DFT results

With transition-state theory on r2SCAN+rVV10, we obtain for the reaction [C2H3O2]* + MoOF4 → F* + [C2H3O2]MoOF3 at a full inhibitor layer of acetic acid (bound by AcOH + OH* → C2H3O2* + H2O; 3.4 per nm²), less one molecule per cell, on amorphous SiO2 with 4.1×10¹⁴ OH/cm² (1.45 nm² slab cell, gas phase at 10 Pa) (remark: not checked against measurements; one patch of a glass that a learned potential made; the slab has a lower form; with estimated vibrations) a Arrhenius activation energy of desorption of the gaseous product (400 °C) of 0.86 eV, a log10 of the prefactor of desorption of the gaseous product in s⁻¹ (400 °C) of 19.3 and a log10 of the rate constant of desorption of the gaseous product in s⁻¹ (400 °C) of 12.8.
Calculations on the reaction N-H* + MoOF4 → N-MoOF3* + HF on non-crystalline Si3N4 with 4.3 surface NH2 and 4.3 surface NH per square nanometer (1.16 nm² slab cell, gas phase at 10 Pa) with transition-state theory on HSE06-D3(BJ)//r2SCAN+rVV10 (remark: not checked against measurements; its edge-sharing tetrahedra may be unusually reactive; one patch of a glass that a learned potential made; the slab has a lower form; with estimated vibrations) yield a Arrhenius activation energy of desorption of the gaseous product (250 °C) of 0.44 eV and a log10 of the rate constant of desorption of the gaseous product in s⁻¹ (250 °C) of 10.1.